AuPbAs (P213) was studied in DFT (PBEsol), where its average DOS within approximately ±0.4 eV of the Fermi level equals 0.467 states/eV per atom, its shear modulus (VRH average) equals 13.61 GPa, its VRH Young's modulus equals 38.57 GPa, its C11 equals 110.2 GPa, its C12 equals 60.51 GPa and its C44 equals 8.89 GPa. trigonal scandium titanium bismuth phosphide ScTi₃Bi₂P₂ (P3m1) (26% unlike-species pairs, P3m1 ordering) was studied in DFT (r2SCAN) (remark: doubtful: a label or description may not fit the structure that was computed), where its average DOS within approximately ±0.4 eV of the Fermi level equals 0.595 states/eV per atom and its energy per atom referenced to the P3m1-ordered phase with 24% unlike pairs equals -1.424 meV atom⁻¹. Within hybrid DFT (HSE06), orthorhombic Ir₂Pd₂CoNi₃Si₄ (Fmm2) is found to have an average DOS within approximately ±0.4 eV of the Fermi level of 0.318 states/eV per atom. Ni6InO8 (Fm-3m) was studied in DFT (LDA), where its average DOS within approximately ±0.4 eV of the Fermi level equals 1.165 states/eV per atom and its largest on-site spin moment equals 0.000 μB.